{"compound": "Zn2In3Ga7", "space_group": "P2/m", "method": "r²SCAN", "principal component of the electric field gradient at the zinc site [×10²¹ V/m²]": -3.38, "electric field gradient asymmetry η at the zinc nucleus": 0.66, "size of the Zn NMR quadrupolar coupling C_Q [MHz]": 9.98, "highest Zn NQR frequency [MHz]": 2.79}
{"compound": "Cu2GaAlO2(AsO4)2", "space_group": "P21", "method": "r²SCAN+U", "principal component of the electric field gradient at the gallium site [×10²¹ V/m²]": -2.71, "electric field gradient asymmetry η at the gallium nucleus": 0.94, "size of the Ga NMR quadrupolar coupling C_Q [MHz]": 11.2, "highest Ga NQR frequency [MHz]": 6.37, "principal component of the electric field gradient at the aluminum site [×10²¹ V/m²]": -0.97, "electric field gradient asymmetry η at the aluminum nucleus": 0.87}
{"compound": "NbMnAl", "space_group": "Imma, orthorhombic", "method": "r²SCAN", "principal component of the electric field gradient at the niobium site [×10²¹ V/m²]": -0.70, "electric field gradient asymmetry η at the niobium nucleus": 0.19, "size of the Nb NMR quadrupolar coupling C_Q [MHz]": 5.38, "highest Nb NQR frequency [MHz]": 0.894, "principal component of the electric field gradient at the manganese site [×10²¹ V/m²]": 1.54, "electric field gradient asymmetry η at the manganese nucleus": 0.24}
{"compound": "Sr4RhBr3", "space_group": "P2/c, monoclinic", "method": "r²SCAN+rVV10", "principal component of the electric field gradient at the rhodium site [×10²¹ V/m²]": -9.97, "electric field gradient asymmetry η at the rhodium nucleus": 0.08}
{"compound": "BaSr2AsN", "space_group": "P4/mmm, tetragonal", "method": "r²SCAN+rVV10", "principal component of the electric field gradient at the nitrogen site [×10²¹ V/m²]": -1.59, "electric field gradient asymmetry η at the nitrogen nucleus": 0.00, "size of the N NMR quadrupolar coupling C_Q [MHz]": 0.786, "highest N NQR frequency [MHz]": 0.589}
{"compound": "NdCdGa", "space_group": "P-62m", "method": "r²SCAN", "principal component of the electric field gradient at the cadmium site [×10²¹ V/m²]": -3.58, "electric field gradient asymmetry η at the cadmium nucleus": 0.72}
{"compound": "tetragonal rubidium hexaiodotellurate(IV)", "space_group": "P4/mnc, tetragonal", "method": "r²SCAN+rVV10", "principal component of the electric field gradient at the rubidium site [×10²¹ V/m²]": 2.15, "electric field gradient asymmetry η at the rubidium nucleus": 0.39, "size of the Rb NMR quadrupolar coupling C_Q [MHz]": 6.93, "highest Rb NQR frequency [MHz]": 3.55, "principal component of the electric field gradient at the tellurium site [×10²¹ V/m²]": 3.28, "electric field gradient asymmetry η at the tellurium nucleus": 0.00}
{"compound": "C8H20Cl3NPd", "space_group": "Immm", "method": "r²SCAN+rVV10", "principal component of the electric field gradient at the nitrogen site [×10²¹ V/m²]": -0.26, "electric field gradient asymmetry η at the nitrogen nucleus": 0.73, "size of the N NMR quadrupolar coupling C_Q [MHz]": 0.130, "highest N NQR frequency [MHz]": 0.121}
{"compound": "Li4EuN2", "space_group": "I41/amd", "method": "r²SCAN", "principal component of the electric field gradient at the europium site [×10²¹ V/m²]": -11.0, "electric field gradient asymmetry η at the europium nucleus": 0.00, "size of the Eu NMR quadrupolar coupling C_Q [MHz]": 240, "highest Eu NQR frequency [MHz]": 72.1, "principal component of the electric field gradient at the nitrogen site [×10²¹ V/m²]": -0.74, "electric field gradient asymmetry η at the nitrogen nucleus": 0.59}
{"compound": "C21H15BrO", "space_group": "Cc, monoclinic", "method": "r²SCAN+rVV10", "principal component of the electric field gradient at the oxygen site [×10²¹ V/m²]": -17.5, "electric field gradient asymmetry η at the oxygen nucleus": 0.17, "size of the O NMR quadrupolar coupling C_Q [MHz]": 10.8, "highest O NQR frequency [MHz]": 3.22, "principal component of the electric field gradient at the bromine site [×10²¹ V/m²]": 72.6, "electric field gradient asymmetry η at the bromine nucleus": 0.12}
{"compound": "Tl3MnSn2Se6", "space_group": "C2/m, monoclinic", "method": "r²SCAN+rVV10", "principal component of the electric field gradient at the manganese site [×10²¹ V/m²]": -0.43, "electric field gradient asymmetry η at the manganese nucleus": 0.05, "size of the Mn NMR quadrupolar coupling C_Q [MHz]": 3.46, "highest Mn NQR frequency [MHz]": 1.04, "principal component of the electric field gradient at the tin site [×10²¹ V/m²]": 1.22, "electric field gradient asymmetry η at the tin nucleus": 0.15}
{"compound": "orthorhombic MnNiGe", "space_group": "Pnma", "method": "r²SCAN", "principal component of the electric field gradient at the manganese site [×10²¹ V/m²]": -1.95, "electric field gradient asymmetry η at the manganese nucleus": 0.05, "size of the Mn NMR quadrupolar coupling C_Q [MHz]": 15.5, "highest Mn NQR frequency [MHz]": 4.66, "principal component of the electric field gradient at the nickel site [×10²¹ V/m²]": 0.77, "electric field gradient asymmetry η at the nickel nucleus": 0.89}